Computed values

- VTaNb2N4 (#187), P-6m2 chemical order, 18% hetero-pairs: LAK (remark: doubtful: it includes the strain energy of another functional's geometry) ΔE relative to the P3m1 ordered structure (9% unlike pairs) 0.460 meV/atom